First-principles data

monoclinic SrCa(O2)2 (space group C2) was studied in hybrid DFT (HSE06), where its calculated smallest direct gap equals 5.60 eV and its calculated fundamental gap including spin–orbit effects equals 5.08 eV.
Mg3Al2Ge3O12 (space group Ia-3d) was studied in hybrid DFT (HSE06), where its calculated smallest direct gap equals 5.59 eV.
rhombohedral YSc(BO3)2 (space group R-3) was studied in hybrid DFT (HSE06), where its calculated smallest direct gap equals 6.62 eV.
Within hybrid DFT (HSE06), tetragonal K2BeGeTe4 (space group I-42m) is found to have a calculated smallest direct gap of 1.37 eV and a calculated fundamental gap including spin–orbit effects of 0.94 eV.
Within hybrid DFT (HSE06), rhombohedral Sb2TeSe2 (space group R3m) is found to have a calculated smallest direct gap of 0.64 eV.
monoclinic sodium trivanadate (space group P21/m) was studied in hybrid DFT (HSE06), where its calculated smallest direct gap equals 3.44 eV, its ρ equals 3.33 g/cm3 and its energy above the convex hull of competing phases equals 2 meV per atom.
Within hybrid DFT (HSE06), Li4Zr3O8 (space group P2/c) is found to have a calculated smallest direct gap of 5.49 eV and a calculated fundamental gap including spin–orbit effects of 5.42 eV.
Within hybrid DFT (HSE06), MgCdTe2 (space group P-4m2) is found to have a calculated smallest direct gap of 2.33 eV.
Within hybrid DFT (HSE06), zircon-type ZrSiO4 is found to have a calculated smallest direct gap of 6.77 eV, a ρ of 4.66 g/cm3 and an energy above the convex hull of competing phases of -20 meV per atom. As measured, it has a density of 4.6 g/cm³ (zircon, 298 K).
Within hybrid DFT (HSE06), orthorhombic CuCdVO4 (space group Cmcm) is found to have a calculated smallest direct gap of 2.44 eV and a calculated fundamental gap including spin–orbit effects of 2.33 eV.
orthorhombic Mg4ZnSe5 (space group Cmc21) was studied in hybrid DFT (HSE06), where its calculated smallest direct gap equals 3.39 eV.
monoclinic BaSn3S4 (space group Pm) was studied in r2SCAN+rVV10, where its calculated smallest direct gap equals 1.03 eV.